- cubic SrUF₆ in Fm-3m: r²SCAN+U average volume per atom 24.4 A^3/atom
- rhombohedral Li₃Ce₃PaS₈ in R-3m: DFT (r2SCAN) average volume per atom 24.1 A^3/atom
- orthorhombic BaPd₂Ag₁₀ in Fmmm: DFT (r2SCAN) average volume per atom 19.2 A^3/atom
- orthorhombic Pd₄SnSb₃ in Imm2: DFT (r2SCAN) average volume per atom 20.4 A^3/atom